DFT results

| Compound | Space group | System | Method | Remark | Result |
|---|---|---|---|---|---|
| a-GaZnO (Ga:Zn = 1:2) | - | O atom (bonded to 2 Ga and 2 Zn; 3.55 Å from the defect) at an O vacancy (charge 0; the missing O was bonded to 4 Zn; nearest metals Zn at 1.4 Å, Zn at 1.4 Å, Zn at 1.7 Å, Zn at 3.1 Å and Zn at 3.4 Å) | r²SCAN | such values missed their lab check; a learned potential made the glass | nuclear quadrupole coupling constant C_Q of ¹⁷O -3.64 MHz; electric-field-gradient (EFG) asymmetry η 0.27 |
| the gas-phase ligand exchange Co(acac)2 + SiH2Cl2 → Co(acac)Cl + SiH2ClOC(CH3)(CHC(CH3)(O)) | - | acac: acetylacetonate | transition-state theory with Eckart tunneling on ωB97M-V//ωB97X-D3(BJ) | not checked against measurements | log10 per-collision reaction probability (HPL, 100 °C) -9.4; log10 per-collision reaction probability (HPL, 200 °C) -8.7; log10 per-collision reaction probability (HPL, 300 °C) -8.2; log10 per-collision reaction probability (HPL, 400 °C) -7.9 |
| an O vacancy in amorphous In-Zn oxide (In:Zn = 2:1) | - | - | r²SCAN | a learned potential made the glass; not checked against measurements; the RPA puts such levels lower in energy; some of its traps are shallow in r2SCAN, and may ionise in a larger cell; leaves out sites that trap nothing; at some sites another trap is over 1 eV lower | standard deviation of the (+2/0) charge transition level over sites 0.30 eV; transition energy E(+2/0), standard deviation over sites, after any downhill jump in each charge state 0.27 eV |
| gaseous Ti(OMe)4(NHMe2) | - | name: (dimethylamine)tetramethoxotitanium | PBE0-D3(BJ)//ωB97X-D3(BJ) | not checked against measurements | vertical ionisation energy (VIE) 8.68 eV; EA_adiab 0.31 eV; anion VDE 0.94 eV |
| amorphous oxide with a metal composition of In:Ga:Zn = 1:3:6 | - | Ga atom (bonded to 4 O at 1.77 to 1.88 Å), defect-free, quenched sample 6 | r2SCAN with semicore states | such values missed their lab check; a learned potential made the glass; the sign means little, as η is near 1 | ⁷¹Ga quadrupolar coupling constant C_Q -17.7 MHz |
| tetragonal SrTiO3 | - | W-for-Ti substitution (W_Ti), charge +1, spin 1/2, about C1 symmetry, nucleus: Ti with 6 O at 1.88 to 2.02 Å, 3.92 Å from the atom with the most spin | DD-PBE0 on HSE06 geometries | hardly checked against measurements for such a metal; some of the distortion may be the host's own; the orbital term is left out, and may be large | axial component of the ⁴⁷Ti hyperfine tensor, (A∥ − a_iso)/2 1.61 MHz |
| InP | - | Nb-for-In substitution (Nb_In), in its lowest form at each charge | r²SCAN | - | relaxation volume (charge state +1, electron reservoir at the VBM) -2.4 Å³; relaxation volume at charge +1, Fermi level at the bottom of the conduction band 11.3 Å³; lower bound over defect orientations of the formation energy change per unit tensile biaxial strain in the (001) plane, charge +1, Fermi level at VBM 4 meV/%; (dE_f/dε_∥)_max over orientations, (001) biaxial strain, tension positive, q = +1, E_F = E_VBM 21 meV/%; rate of change of the formation energy with uniaxial-stress tensile strain along [110], q = +1, Fermi energy at the valence band edge, lowest value over orientations 2 meV/%; formation energy change per unit tensile strain under [110] uniaxial stress, highest value over orientations, q = +1, E_F at the valence band maximum 11 meV/% |
| monoclinic Ga2O3 | - | Se-for-O substitution (Se_O), on the O site with 3 Ga neighbours at a mean 1.91 Å, net spin 1 μB at charge +3 and 0 μB at charge +2 | HSE06 | one charge is never the lowest (negative U); the host also self-traps holes; such energies were too low in their lab check | vertical optical ionization energy, hole to the valence band, initial charge state +3 2.04 eV |
| ZnTe (F-43m) with Al on 6.25% of the Zn sites (1.1×10²¹ cm⁻³) | - | periodic array of neutral dopants, at the undoped r2SCAN+rVV10 lattice, no spin-orbit coupling | TASK on r2SCAN geometries | the same calculation in HSE06 missed its lab check; the sampled k-points may miss some valleys | increase in the absorption threshold energy on adding the same number of electrons to the undoped host in jellium 0.643 eV; optical effective mass m*_opt of the dopant-free host with as many extra electrons and a uniform neutralizing background 0.301 m_0; unscreened plasma frequency of the undoped host with the same number of electrons in a jellium background 2.26 eV |
| Ge4SeS3 | P-1, triclinic | Sn-for-Se substitution (Sn_Se), an ordered alloy | HSE06 | this charge state isn't settled | r_min(Sn–Ge), charge state q = +4 2.70 Å; Sn off-site displacement, q = +4 1.82 Å; r_min(Sn–Ge), charge state q = 0 2.68 Å; Sn off-site displacement, q = 0 0.20 Å; r_min(Sn–Ge), charge state q = -2 2.65 Å; Sn off-site displacement, q = -2 0.11 Å |
| AlN(10-10) with NH2 on every surface Al and H on every surface N, one per atom | - | reaction N-AlMe(OiPr)* + NH2 → N-Al(NH2)(OiPr)* + Me (ligand's substitution by a radical; following N-H* + AlMe2(OiPr) → N-AlMe(OiPr)* + CH4; the grafted Al is bonded to one N and one NH2 of the surface), 0.93 nm² cell | transition-state theory on HSE06-D3(BJ)//r2SCAN+rVV10 | not checked against measurements | log10 of the rate in s⁻¹ per unoccupied site for gas-phase reactant at 1 Torr crossing the barrier at 100 °C -11.3; log10 of the rate in s⁻¹ per unoccupied site for gas-phase reactant at 1 Torr crossing the barrier at 200 °C -8.4; log10 of the rate in s⁻¹ per unoccupied site for gas-phase reactant at 1 Torr crossing the barrier at 300 °C -6.4; log10 of the rate in s⁻¹ per unoccupied site for gas-phase reactant at 1 Torr crossing the barrier at 400 °C -5.1; lg(k/s⁻¹), adsorbed state → TS, at 100 °C -5.4; lg(k/s⁻¹), adsorbed state → TS, at 200 °C -1.7 |
| reaction Al(CH3CH(CH2)CH3)2(hfac)* → Al(CH3CH(CH2)CH3)2* + hfac* on Al/Cu-terminated θ-CuAl2(101) | - | hfac: hexafluoroacetylacetonate | RPBE//rev-vdW-DF2 | this method puts whole depositions too far uphill; the surface itself rearranges | surface reaction energy ΔE, each adsorbate in its own cell 0.58 eV |
| amorphous In-Ga-Zn oxide (In:Ga:Zn = 1:4:1) | - | O atom (bonded to 3 Ga at 1.86 to 1.88 Å) (the higher in coupling of 2 such), defect-free, quenched sample 4 | r2SCAN with semicore states | such values missed their lab check; a learned potential made the glass | nuclear quadrupole coupling constant C_Q of ¹⁷O 6.49 MHz |
| clean Ta(110) | - | ordered monolayer of the phosphonic acid C2H7O3P (R-PO(OH)2 → RPO3H* + ½ H2, R = ethyl), 3.72 molecules per nm², 2 per cell | r2SCAN+rVV10 on rev-vdW-DF2 geometries | not checked against measurements | energy of reaction per attached molecule starting from the unfunctionalised substrate and the gas (negative if downhill) -3.41 eV; bare-substrate work function 5.00 eV |
| amorphous InGa3Zn2O8 capped with amorphous Al2O3 | - | O atom (bonded to 2 Al at 1.77 to 1.78 Å and 1 Ga at 1.83 Å; 2.4 Å from the defect's centre; 0.2 Å into the amorphous Al2O3 from the interface) at an O vacancy (charge 0; 1.9 Å into the amorphous Al2O3 from the interface) in a stack | PBEsol ΔSCF on HSE06 geometries | atoms' shifts narrowly missed their lab check; one small model of the interface | oxygen 1s binding energy minus its average over the interior of the amorphous Al2O3 lacking the defect -0.04 eV; initial-state (IS) core-level shift ΔE_IS of O 1s, with the mean binding energy inside the defect-free amorphous Al2O3 taken as zero 0.32 eV; O 1s CLS, screening part (ref. mean line inside defect-free a-Al2O3) -0.36 eV |
| hydroxylated monoclinic HfO2(-111) slab carrying 2.3 bridging and 2.3 terminal OH groups per square nanometer | - | those unreacted O-H bonds that were held in place (4 per cell) around the step O-HfCl3* + H2O → O-HfCl2(OH)* + HCl (earlier: HfCl4 binds at O-H and loses Cl as HCl), 1.3 nm² cell | finite-field PBEsol | not checked against measurements; the product may have lower forms; each bond is taken as a local mode | ΣI_IR of their stretches (after the step, E ∥ surface normal) 85 km/mol |